According to ωB97X-D3(BJ), the exit-channel complex of the gas-phase NbCl5 + Al(C2H5)3 → Nb(C2H5)Cl4 + Al(C2H5)2Cl ligand exchange (calculated as a singlet) has a niobium–chlorine distance for the bond that the reaction cleaves of 2.60 angstrom, a Nb-Cl Mayer bond order (bond broken by the reaction) of 0.58, an aluminum–carbon distance for the bond that the reaction cleaves of 3.59 angstrom, an Al-C Mayer bond order (bond broken by the reaction) of 0.00, a Nb–C separation for the bond created by the reaction of 2.14 angstrom and a Mayer bond order of the new Nb–C bond made by the reaction of 1.12.
At the ωB97X-D3(BJ) level, the homogeneous gas-phase silylation step NbCl5 + SiHCl3 → Nb(SiCl3)Cl4 + HCl shows a bond length r(Nb–Cl) (reactant 1, reacting bond) of 2.30 angstrom, a Mayer bond order of the first reactant's reacting niobium–chlorine bond of 1.13, a Hirshfeld atomic charge on niobium in reactant 1 of 0.74 e, a bond distance d(H–Si) (reactant 2, reacting bond) of 1.47 angstrom and a Mayer bond order of the reacting H-Si bond in the second reactant of 0.94.